Q: What does vdW-DF give for gallium replacing cadmium in spinel CdCr2O4 (1 out of 4) (remark: doubtful: the moment doesn't fit the electron count, so bands are partly filled on this k-mesh)?
A: The total spin moment per cell is 24.5 Bohr magnetons and the maximum site-projected spin moment is 2.901 Bohr magnetons.